Calculated properties

HgZnS2 (P3m1), on the lattice of HgZnSe2
functional: Stillinger-Weber (force field)
remark: without LO-TO splitting
highest Γ-point phonon frequency: 386 1/cm

tetragonal Bi2Pd, uniaxial [110] strain of -3.6%
functional: PBE+D3(BJ)
remark: without LO-TO splitting
highest Γ-point phonon frequency: 109 1/cm

hafnium nickel silicide (Hf3NiSi4) (Pm)
functional: MACE-MPA-0 (machine-learned potential)
remark: without LO-TO splitting
highest Γ-point phonon frequency: 404 1/cm

B1 tantalum monocarbide
functional: SevenNet-0 (machine-learned potential)
remark: without LO-TO splitting
highest Γ-point phonon frequency: 353 1/cm